Simulation summary

Task: estimate the vdW-DF-C09 result for ZrTaCSn (11-20) (P-3m1, #164) (8.2-Å-thick slab).
Answer: density of states within about 0.2 eV of the Fermi level 0.485 states/eV per atom

Q: What does DFT (PBEsol) give for the (100) surface of CaPdBi (Pnma) (7.4 Å film)?
A: The density of states within about 0.2 eV of the Fermi level is 0.618 states/eV per atom.

Q: What does r2SCAN+D3(BJ) give for a neutral Se monovacancy (V(Se)) (site 6 of 7) in Ga7AlTeSe7 (P3m1, #156) (vs. pure elements, 48 atoms/cell)?
A: The defect formation energy is 3.35 eV.

Q: What does DFT-LDA give for ordered Cd0.625Hg0.375Te (P-4, #81)?
A: The calculated gap between filled and empty levels is 0.000 eV.

Q: What does HISS+SOC give for intermetallic LaNiGa3 (100) (I-4m2, #119) (8.4-Å-thick slab)?
A: The calculated band gap is 0.00 eV.

Task: estimate the HSE06 hybrid DFT result for Pd2NiGe4 (R-3m).
Answer: density of states within about 0.2 eV of the Fermi level 0.300 states/eV per atom

Q: What does r2SCAN meta-GGA give for a B dopant on a C site (B(C)) (site 2 of 2) in Si8C7Ge (F-43m, #216) (on 1 of 28 sublattice sites)?
A: The lattice constant a is 9.046 Å, the mean distance from the doped site to its 4 nearest neighbours is 1.971 Å and the change in volume per atom is 0.572 %.

Q: What does DFT-LDA give for In2Al2PAs3 (Cmm2, #35)?
A: The volume is 24.0 Å³/atom.

Task: estimate the HSE06 hybrid DFT result for Y3AsS2 (11-20) (P-3m1, #164) (9.8-Å-thick slab).
Answer: work function 2.80 eV

Task: estimate the r2SCAN meta-GGA result for Cl substituting for Br (site 2 of 2) in Cs2TaSBr5 (I4mm) (1 in 20).
Answer: substitution energy -0.40 eV

Task: estimate the HSE06 hybrid DFT result for intermetallic Nb3Al2 (100) (P4/mbm, #127) (10.4-Å-thick slab).
Answer: work function 4.17 eV

Q: What does HSE06 hybrid DFT give for intermetallic CoPd2 (001) (I4/mmm, #139) (16.6-Å-thick slab)?
A: The net moment is 0.95 μB/atom.

Q: What does HSE06 hybrid DFT give for the (010) surface of magnesium rhodium silicide (MgRhSi2) (Cmcm, #63) (13.4-Å-thick slab)?
A: The calculated band gap is 0.00 eV.

Task: estimate the r2SCAN-L result for potassium tantalum niobium oxide (K2TaNbO6) (I4mm, #107).
Answer: energy of mixing from KNbO3 and KTaO3 in the P4mm structure 2.516 meV/atom

Q: What does HSE06 hybrid DFT give for CsSnFBr2 (010) (P2_1/m, #11) (6.6-Å-thick slab)?
A: The mean distance to the nearest neighbour is 2.571 Å, the distance between the film's outermost nuclei is 6.274 Å and the shortest distance between two atoms is 2.014 Å.

Q: What does HSE06 hybrid DFT give for Ge2O3 (R-3, #148)?
A: The calculated band gap is 3.84 eV.